According to r2SCAN+rVV10, a free-standing HfO$_{2}$ slab (parent phase: antipolar orthorhombic Pbca, orientation: (100), cation layers: 6) (indexed on a 10.0 × 5.2 × 5.0 Å cell, with 1 × (O replaced by NH) on each face per 26 Å² cell) (remark: not checked against measurements; the bare film is only metastable) has an energy change from the bare film (per O replaced by NH, taking up NH3 and giving off H2O, negative if favorable) of 1.153 eV.

At the one-shot HSE06 on r2SCAN+rVV10 orbitals and geometries level, a free-standing (001) slab of nonpolar orthorhombic (Pbcn) ZrO$_{2}$ with 6 cation layers (indexed on a 5.0 × 5.6 × 5.2 Å cell, with 1 H2O taken up on each face per 28 Å² cell) (remark: the same calculation in r2SCAN+rVV10 missed its lab check; the Pbcn crystal isn't quite a minimum; it may have no barrier to the lower form; rough, as the bare film leaves this phase; only metastable) shows an energy change from the bare film (per H2O taken up, negative if favorable) of -1.474 eV.

According to PBEsol on r2SCAN+rVV10 geometries, a free-standing (011) film of 8 cation layers cut from polar orthorhombic (Pca21) Hf0.5Zr0.5O2 (polar axis c, Hf and Zr in alternate planes, with 2 H2O taken up on each face per 37 Å² cell) (remark: the same calculation in r2SCAN+rVV10 missed its lab check; includes the effect of the field from its faces' net charge; the bare film is only metastable; it may have no barrier to the lower form; only metastable) has an energy change from the bare film (per H2O taken up, negative if favorable) of -1.580 eV.